First-principles data

In₇Te₁₀ in R32, under an applied pressure of 1.5 GPa by r²SCAN -> m_e* 0.46 m₀
HgZn5S5Se in P3m1 by r²SCAN -> m_e* 0.18 m₀
perovskite GeMgO₃ by r²SCAN+D3(BJ) -> m_e* 0.41 m₀
Ga2Se2Te in I41md, +0.5% biaxial strain in the (100) plane by MS2 (remark: doubtful) -> m_e* 0.41 m₀
ordered In₀.₅Al₀.₅N in Pca2₁, fixed GaAlN₂ cell by GGA-PBEsol -> m_e* 0.25 m₀
PbRb₂Te₂ in Ibam by GGA-PBEsol -> m_e* 0.88 m₀
Ga5Al3Se7S in P3m1, at 2 GPa by r²SCAN+D3(BJ) -> m_e* 0.60 m₀
C₄H₁₁NO₂S in Pmn2₁ by HSE06+D3 -> m_e* 1.02 m₀
CdIn₂S₄ in R3̄m by HLE16 -> m_e* 0.41 m₀ [lab value: CdIn2S4 (Fd-3m): electron mass = 0.18 m_e]
Cl₃CuRb₂ in I4/mmm by HSE -> m_e* 0.45 m₀
BrFNa in I4/mmm by r²SCAN -> m_e* 0.83 m₀
HfS₇SeSn₃ in R3m, -2.4% biaxial strain parallel to (0001), zero out-of-plane strain by r²SCAN -> m_e* 0.38 m₀
Al2Ga3N3As2 in C2, +3% biaxial strain in the (001) plane by HLE17 -> m_e* 0.12 m₀
C₁₆H₄Br₄N₄ in P1̄ by MVS (remark: doubtful) -> m_e* 3.23 m₀
CdF₂ in Pnma, +3% biaxial strain parallel to (010), zero out-of-plane strain by r²SCAN -> m_e* 0.37 m₀ [lab value: unstrained CdF2 (Fm-3m): electron mass = 0.4 m_e]
C12H14N4O2 in P21/c, at 1.5 GPa by rVV10 -> m_e* 2.25 m₀